First-principles data

r2SCAN+D3(BJ) predicts that a sheet of Ga2TeS [P63mc] (2 layers) (remark: doubtful) has an IP of 4.53 eV.

r2SCAN meta-GGA predicts that the AlIn<sub>2</sub>NP<sub>2</sub> (0 1 0) surface [Imm2, #44] (7.9 Å slab) has an IP of 4.61 eV.

r2SCAN+rVV10 predicts that the CuLaCaTe<sub>3</sub> (0 1 0) surface [P2<sub>1</sub>/m, #11] (4.3 Å slab) has an IP of 5.23 eV.

r2SCAN+rVV10 gives a Br<sub>I</sub> center in a sheet of ThNI (with 25% bromine) an IP of 6.24 eV.